Calculated properties

1. TlGaSe2 (I4/mcm), (100) face, 3.9 Å film: MACE-MPA-0 (machine-learned potential) specific surface energy 0.17 J m⁻²
2. Ba2CuO3 (Immm), (001) face, 6.5 Å film: PBE+D3(BJ) (remark: doubtful: it includes the strain energy of another functional's geometry) specific surface energy 0.60 J m⁻²
3. zincblende InBi, (110) face, 14.5 Å film: RPBE (remark: doubtful: it includes the strain energy of another functional's geometry) specific surface energy 0.17 J m⁻²
4. wurtzite AlSb (P63mc), (10-10) surface, 11.3 Å film: PET-OMAD-S (machine-learned potential) specific surface energy 0.54 J m⁻²
5. CoPtNiAl3 (Amm2), (010) face, 8.2 Å film: PBEsol specific surface energy 1.65 J m⁻²
6. ordered SnSe0.5Te0.5 (R-3m), (11-20) face, 8.7 Å film: PBEsol specific surface energy 0.32 J m⁻²
7. pyrite-type NiS2, (001) face, 5.5 Å film: r2SCAN (remark: doubtful: it includes the strain energy of another functional's geometry) specific surface energy 0.18 J m⁻²
8. alpha-NaFeO2-type SrHfN2 (R-3m), (11-20) surface, 4.9 Å film: LDA specific surface energy 2.23 J m⁻²
9. Cr2Te3 (R-3), (11-20) face, 10.2 Å film: PET-OMat-S (machine-learned potential) specific surface energy 0.49 J m⁻²
10. B2 CoTi (Pm-3m), (110) face, 8.4 Å film: PBE specific surface energy 1.80 J m⁻²
11. WGeSi (Cmcm), (100) face, 4.6 Å film: PET-OMat-S (machine-learned potential) specific surface energy 1.69 J m⁻²
12. layered LiTiO2 (R-3m), (11-20) surface, 7.2 Å film: LDA (remark: doubtful: it includes the strain energy of another functional's geometry) specific surface energy 2.01 J m⁻²